Calculated properties

We ran PBE on MgCu5S6 (Cm) and found that its average DOS within approximately ±0.4 eV of the Fermi level is 0.756 states/eV per atom.
We ran LDA on Hf6CN5 (P-3m1, #164) (uniaxially strained by -1% along [1-100]) and found that its average DOS within approximately ±0.4 eV of the Fermi level is 0.275 states/eV per atom.
When MgNiFe4O8 (R3m, #160) (under an applied pressure of 6 GPa) is calculated with PBE, the average DOS within approximately ±0.4 eV of the Fermi level is 0.489 states/eV per atom, the spin polarisation in the vicinity of the Fermi level is -9.23 % and the max. atomic spin moment ms is 3.786 Bohr magnetons.
When Fe2Co21B6 (Fm-3m, #225) is calculated with PBEsol, the average DOS within approximately ±0.4 eV of the Fermi level is 1.073 states/eV per atom, the spin polarisation in the vicinity of the Fermi level is -49.51 % and the max. atomic spin moment ms is 2.811 Bohr magnetons.